Benchmark for anglesite (PbSO4)

Static dielectric constant: calculated: r2SCAN 43.2 | expt.: 14.3 (anglesite); 14 (anglesite)
Density: calculated: HSE06 6.06 g/cm³; r2SCAN 6.3 g/cm³; r²SCAN+rVV10 6.45 g/cm³ | expt.: 6.2 g/cm³ (anglesite)
Cohesive energy: calculated: r2SCAN 4.44 eV/atom; diffusion Monte Carlo, on the r²SCAN structure 4.41 eV/atom; RPA, on the r²SCAN structure 4.16 eV/atom; r²SCAN+rVV10 4.54 eV/atom | expt.: 2390.4 kJ/mol, or 4.1291 eV per atom (298.15 K, atomisation enthalpy at 298 K)